Computed values

- TiPt (Pnma): r2SCAN DOS(EF) 0.56 per eV per atom